We ran rev-vdW-DF2 on atomic iodine adsorbed on the Ir(111) surface at a cyclopentadienyl precoverage of 1.9 nm⁻² (lateral cell area: 1.61 nm²) (remark: the layer has a lower arrangement that the search missed) and found that its nearest-neighbour I_ads–Ir_surf distance is 2.75 Å.